Simulation summary

Q: What does r2SCAN meta-GGA give for the (001) face of Co1 O4 Sr2 (I4/mmm, tetragonal)?
A: The surface energy is 0.63 J/m2.

Q: What does r2SCAN meta-GGA give for the (116) face of Mn1 Ni3 (I4/mmm, tetragonal)?
A: The surface energy is 2.30 J/m2.

Q: What does r2SCAN meta-GGA give for the (151) face of Mo1 Rh1 Ti3 (Cmcm, orthorhombic)?
A: The surface energy is 2.35 J/m2.

Q: What does r2SCAN meta-GGA give for the (041) face of Fe2 Ge1 Rh5 (Pbam, orthorhombic)?
A: The surface energy is 2.05 J/m2.

Q: What does r2SCAN meta-GGA give for the (112) face of Ge1 Sn3 (P-4m2, tetragonal)?
A: The surface energy is 0.74 J/m2.

Q: What does r²SCAN+rVV10 give for the (201) face of B4C (boron carbide) (Cm, monoclinic) (remark: may be polar)?
A: The surface energy is 3.86 J/m2.

Q: What does r2SCAN meta-GGA give for the (001) face of Hf2 Zn3 (Cmcm, orthorhombic)?
A: The surface energy is 1.84 J/m2.

Q: What does r2SCAN meta-GGA give for the (110) face of Ag1 F5 Ga1 Li1 (C2/c, monoclinic)?
A: The surface energy is 0.36 J/m2.

Q: What does r2SCAN meta-GGA give for the (210) face of antiperovskite MgCo3C?
A: The surface energy is 2.33 J/m2.

Task: estimate the r2SCAN meta-GGA result for the (013) surface of CrMnB2 (Amm2).
Answer: surface energy 3.15 J/m2

Q: What does r²SCAN+rVV10 give for the (111) face of O7 P4 Se1 (P21/c, monoclinic)?
A: The surface energy is 0.13 J/m2.

Task: estimate the r2SCAN meta-GGA result for the (10-10) face of Ba3 O12 Ta4 (P-6m2, hexagonal).
Answer: surface energy 0.95 J/m2

Q: What does r2SCAN meta-GGA give for the (131) face of C2 Ta2 Zr1 (C2/c, monoclinic)?
A: The surface energy is 2.14 J/m2.

Task: estimate the r2SCAN meta-GGA result for the (001) face of Ni3 Rh4 (I4/mmm, tetragonal).
Answer: surface energy 2.47 J/m2

Q: What does r2SCAN meta-GGA give for the (011) surface of FeCo2B (Pnma)?
A: The surface energy is 2.67 J/m2.

Task: estimate the r2SCAN meta-GGA result for the (10-2) face of C2H7B7P2ICl (P21/c, monoclinic).
Answer: surface energy 0.03 J/m2

Task: estimate the r2SCAN meta-GGA result for the (110) face of Cs2CoF6 (cesium hexafluorocobaltate(IV)) (Fm-3m, cubic) (NM calculation).
Answer: surface energy 0.18 J/m2

Q: What does r2SCAN meta-GGA give for the (211) face of Co1 Nb4 Si1 (P4/mcc, tetragonal) (NM calculation)?
A: The surface energy is 2.53 J/m2.

Q: What does r2SCAN meta-GGA give for the (001) face of Co2 Fe1 Y2 (Immm, orthorhombic)?
A: The surface energy is 1.22 J/m2.

Q: What does r2SCAN meta-GGA give for the (100) face of N4 Ta2 Zn1 (Fd-3m, cubic)?
A: The surface energy is 1.47 J/m2.

Task: estimate the r2SCAN meta-GGA result for the (010) face of Nb1 Si1 (Cmcm, orthorhombic).
Answer: surface energy 1.74 J/m2

Q: What does r2SCAN meta-GGA give for the (111) surface of Tc2FeGa3 (P4/mmm)?
A: The surface energy is 1.30 J/m2.

Task: estimate the r2SCAN meta-GGA result for the (100) face of Mg1 Os2 Ta1 (Fm-3m, cubic).
Answer: surface energy 2.92 J/m2

Task: estimate the r²SCAN+rVV10 result for the (10-13) surface of SrMg5P4 (P-3m1).
Answer: surface energy 0.90 J/m2

Q: What does r2SCAN meta-GGA give for the (112) face of Ni1 Ti2 Zr1 (Cmcm, orthorhombic) (NM calculation)?
A: The surface energy is 2.12 J/m2.

Q: What does r2SCAN meta-GGA give for the (101) face of Ga3 K1 (I-4m2, tetragonal) (remark: may be polar)?
A: The surface energy is 0.49 J/m2.

Q: What does r2SCAN meta-GGA give for the (10-14) face of La1 Mg2 Ni9 (R-3m, rhombohedral)?
A: The surface energy is 1.78 J/m2.

Q: What does r2SCAN meta-GGA give for the (211) face of NaCl-type manganese telluride (remark: perhaps lowered by a distortion)?
A: The surface energy is 0.39 J/m2.

Task: estimate the r2SCAN meta-GGA result for the (100) face of Al3 B2 Fe5 (P4/mbm, tetragonal).
Answer: surface energy 2.01 J/m2

Task: estimate the r2SCAN meta-GGA result for the (010) face of Hf1 Se6 Zr3 (C2/m, monoclinic).
Answer: surface energy 0.53 J/m2

Q: What does r2SCAN meta-GGA give for the (100) face of Hf1 Mo1 O4 (Cmmm, orthorhombic)?
A: The surface energy is 1.20 J/m2.

Task: estimate the r2SCAN meta-GGA result for the (20-21) face of C1 V3 (P6322, hexagonal).
Answer: surface energy 2.92 J/m2